Computed values

formula	symmetry	case	method	remark	Hf-177 isotropic HFCC [MHz]	b(¹⁷⁷Hf) in A∥ = a + 2b [MHz]
monoclinic hafnium dioxide	#14	substitutional B impurity at the Hf site (B_Hf), charge 0, spin 1/2, about C1 symmetry, nucleus: Hf with 7 O at 2.03 to 2.20 Å, 2.18 Å from the atom with the most spin	HSE06	the isotropic part lacks core polarization	-22.9	-0.75